[PET-OMat-S (machine-learned potential)] orthorhombic Sc₅PBiAs₃ in Imm2: volume = 21.6 Å³/atom
[DFT (PBEsol)] rhombohedral Ga₇AlRh₈ in R3: volume = 13.8 Å³/atom
[HISS] tetragonal ZnIr₄Ca₂P₃ in P4̄m2, neutral Ir vacancy (site 3 of 3), 30-atom host supercell: density of states within about 0.4 eV of the Fermi level = 0.244 states/eV per atom
[hybrid DFT (HSE06)] monoclinic Ir₃Y(100) surface in C2/m, t_film = 12.9 Å: work function = 4.32 eV
[DFT (PBEsol)] orthorhombic Mn₆V₅Ge(010) surface in Cmmm, t_film = 6.0 Å (remark: doubtful): work function = 5.06 eV
[DFT (PBEsol)] orthorhombic Zr₂HfSc(001) surface in Pnma, t_film = 19.2 Å: surface energy = 1.93 J/m2
[DFT (PBEsol)] tetragonal KRb₄F₅ in I4/mmm (remark: without LO-TO splitting): highest zone-center phonon frequency = 268 cm-1
[DFT (PBEsol)] orthorhombic Pt₂YGe in Pnma, substitutional In impurity at the Ge site, 1 of 8 replaced: substitution energy = 0.92 eV